Calculated properties

| Compound | Space group | Theory | Isochoric specific heat at 298 K [J/(g K)] |
|---|---|---|---|
| CsCl-type CsBr | Pm-3m | r²SCAN+rVV10 | 0.232 |
| Zr2RuPdBi2 | I-42d | DFT (r2SCAN) | 0.177 |
| Na₄CuAuAs₂ | C2/m, #12 | DFT (r2SCAN) | 0.381 |
| TbFe(CN)₆·4H₂O | Cmcm, #63 | r²SCAN+rVV10 | 0.881 |
| HoPS4 | I41/acd | DFT (r2SCAN) | 0.396 |
| InTeI | P21/c | r²SCAN+rVV10 | 0.198 |
| AgScS₂ | C2/m, #12 | DFT (r2SCAN) | 0.422 |
| monoclinic Lu2O3 | C2/m | DFT (r2SCAN) | 0.254 |
| HfSe₂ (hafnium diselenide) | R3̄m, #166 | r²SCAN+rVV10 | 0.213 |
| Ag₃NbS₄ | P4̄3m, #215 | r²SCAN+rVV10 | 0.334 |
| CuGaSeS | I2₁2₁2₁, #24 | DFT (r2SCAN) | 0.377 |
| Tb3GaO6 | Cmc21 | DFT (r2SCAN) | 0.308 |
| KVO₃ (potassium metavanadate) | Pbcm, #57 | DFT (r2SCAN) | 0.691 |
| FeF4 | P21/c | r²SCAN+U+rVV10 | 0.759 |
| Na₃BN₂ | P2₁/c, #14 | DFT (r2SCAN) | 1.07 |
| YZr4O9 | P1 | DFT (r2SCAN) | 0.454 |